Computed values

Q: What does DFT-r2SCAN give for Ni21Al2B6 [Fm-3m]?
A: The Ni 3d orbital occupancy per atom is 8.8, the occupied Ni 3d band center relative to the Fermi level is -2.19 eV, the Al 3p orbital occupancy per atom is 2.5, the occupied Al 3p band center relative to the Fermi level is -3.98 eV, the B 2p orbital occupancy per atom is 2.8 and the occupied B 2p band center relative to the Fermi level is -4.82 eV.

Task: estimate the DFT-r2SCAN result for Sc2TiMnSi2 [P-4m2].
Answer: Sc 3d orbital occupancy per atom 1.9, occupied Sc 3d band center relative to the Fermi level -1.80 eV, Ti 3d orbital occupancy per atom 3.0, occupied Ti 3d band center relative to the Fermi level -1.80 eV, Mn 3d orbital occupancy per atom 5.7 and occupied Mn 3d band center relative to the Fermi level -2.53 eV